Calculated properties

When ordered BeTe0.25Se0.75 in I-42m is calculated with r2SCAN+rVV10, the calculated smallest direct gap is 2.69 eV.

When tetragonal bismuth oxyiodide is calculated with r2SCAN+rVV10, the shear modulus is 22 GPa and the elastic modulus is 56 GPa.

We ran strained cells' stresses (r2SCAN+rVV10) on AgCu2TaTe4 in P-42m (temperature: 600, bands: hse06, carriers: holes, doping: 19) and found that its AMSET input longitudinal modulus is 57 GPa.

When Rb2K4O in P-6m2 is calculated with r2SCAN meta-GGA, the net magnetization is 0.00 μ_B/atom.